Ta2Ir2InSb (space group I-42d); DFT-r2SCAN; Fröhlich electron-phonon coupling parameter for holes 0.301; h⁺ polaron binding energy 8.1 meV; m_pol (holes) 0.47 m_0; mean energy of the longitudinal polar phonons 27 meV